Mo4Ge3Si5 (P4mm), neutral Mo-on-Ge antisite defect (Mo_Ge) (site 3 of 3), 48-atom supercell, referenced to the pure elements
functional: MACE-MPA-0 (machine-learned potential)
E_form: 1.40 eV

RaAs2O6 (P-31m), neutral As-site vacancy (V_As), 27-atom supercell, referenced to the pure elements
functional: r2SCAN meta-GGA
E_form: 11.68 eV

LiMnSb (P4/nmm), neutral interstitial H atom (H_i), 24-atom supercell, referenced to the pure elements
functional: HSE06 hybrid DFT
remark: doubtful: it includes the strain energy of another functional's geometry
E_form: 1.10 eV

Hf2TaMoSi2 (Pmn21), neutral Hf-site vacancy (V_Hf) (9-fold site), 24-atom supercell, referenced to the pure elements
functional: r2SCAN+D3(BJ)
E_form: 5.38 eV

ScPd5In2 (I4/mmm), neutral interstitial N atom (N_i), 32-atom supercell, referenced to the pure elements
functional: r2SCAN meta-GGA
E_form: 0.92 eV

MgHg3Zn2Te6 (P3m1), neutral Zn vacancy (site 1 of 2), 36-atom cell, from the pure elements
functional: DFT (PBEsol)
remark: doubtful
E_form: 2.20 eV

FeCo4Ga3 (R-3m), neutral Co vacancy (14-fold site), 32-atom cell, from the pure elements
functional: DFT (PBEsol)
E_form: 0.68 eV

InGa2Te4 (I-4), neutral Te-site vacancy (V_Te), 35-atom supercell, referenced to the pure elements
functional: PET-OMAD-S (machine-learned potential)
E_form: -0.65 eV

NbIr2Rh (P4/mmm), neutral interstitial C atom (C_i), 32-atom supercell, referenced to the pure elements
functional: mBEEF
remark: doubtful: it includes the strain energy of another functional's geometry
E_form: 1.54 eV

ilmenite-type NaMnCl3, neutral Na-site vacancy (V_Na), 30-atom supercell, referenced to the pure elements
functional: DFT (PBEsol)
E_form: 3.05 eV

SbTeBr (C2/m), neutral Te-on-Br antisite defect (Te_Br), 36-atom supercell, referenced to the pure elements
functional: rVV10
E_form: 1.55 eV

Mg3Cd2Zn3O8 (Cm), neutral Zn-site vacancy (V_Zn) (site 2 of 3), 32-atom supercell, referenced to the pure elements
functional: r2SCAN meta-GGA
E_form: 5.97 eV

PtPbAsO6 (P312), neutral interstitial Cu atom (Cu_i), 27-atom supercell, referenced to the pure elements
functional: r2SCAN meta-GGA
E_form: -0.15 eV

Hf2Zr3N4 (P-3m1), neutral Zr-site vacancy (V_Zr) (3-fold site), 36-atom supercell, referenced to the pure elements
functional: r2SCAN meta-GGA
E_form: 3.51 eV

W2IrCo (P4/mmm), neutral Co-site vacancy (V_Co), 32-atom supercell, referenced to the pure elements
functional: r2SCAN meta-GGA
E_form: 2.81 eV

HgSnS (P-1), neutral S interstitial, 36-atom cell, from the pure elements
functional: BLYP
remark: doubtful: it includes the strain energy of another functional's geometry
E_form: 1.16 eV

CdZnGeO4 (I212121), neutral Ge interstitial, 28-atom cell, from the pure elements
functional: r2SCAN meta-GGA
E_form: 3.20 eV

TiCo2Al5 (I4/mmm), neutral interstitial C atom (C_i), 32-atom supercell, referenced to the pure elements
functional: HSE06 hybrid DFT
remark: doubtful: it includes the strain energy of another functional's geometry
E_form: 0.09 eV

YAuO2 (P63/mmc), neutral O self-interstitial (O_i), 32-atom supercell, referenced to the pure elements
functional: r2SCAN meta-GGA
E_form: 0.06 eV

Heusler NbCo2Al (Fm-3m), neutral Nb-on-Co antisite, 32-atom cell, from the pure elements
functional: DFT (PBEsol)
E_form: 1.87 eV

HfZrW2C4 (C2/m), neutral Hf-site vacancy (V_Hf), 32-atom supercell, referenced to the pure elements
functional: HSE06 hybrid DFT
remark: doubtful: it includes the strain energy of another functional's geometry
E_form: 4.51 eV

HfI3 (P-31m), neutral I interstitial, 24-atom cell, I-rich
functional: HSE06+D3(BJ)
remark: doubtful: it includes the strain energy of another functional's geometry
E_form: 0.04 eV

MgBeZn2Te4 (P3m1), neutral Zn-site vacancy (V_Zn) (site 2 of 2), 32-atom supercell, referenced to the pure elements
functional: DFT (PBEsol)
remark: doubtful
E_form: 2.01 eV

NbPt5Pd2 (I4/mmm), neutral Pt-on-Nb antisite, 32-atom cell, from the pure elements
functional: r2SCAN meta-GGA
E_form: 2.86 eV